1. a-InGaZnO4 (cooling rate 3 K/ps), Ga atom (bonded to 4 O; 3.92 Å from the defect) at an O vacancy (charge 0; the missing O was bonded to 1 Ga and 2 Zn; nearest metals Zn at 1.5 Å, Ga at 1.7 Å, Zn at 1.9 Å, Zn at 3.2 Å and Zn at 3.5 Å): r2SCAN (remark: such values missed their lab check; a learned potential made the glass) gallium-71 quadrupolar coupling C_Q -14.1 MHz, EFG asymmetry parameter η 0.29